| Compound | Symmetry | System | Functional | (3−/4−) charge transition level above the VBM [eV] | (3−/4−) charge transition level below the CBM [eV] |
|---|---|---|---|---|---|
| Sr₂Ge₃O₈ | C2/m, monoclinic | V(Ge), site 4h at 0 0.26 0.5 | r2SCAN with HSE06 band edges | 3.18 | 1.48 |